DFT results

Ca2PdTl (Fm-3m) / r2SCAN meta-GGA / V/N 25 Å3/atom
SnGeO<sub>3</sub> (P-31c, no. 163) / HSE06+D3 / V/N 14 Å3/atom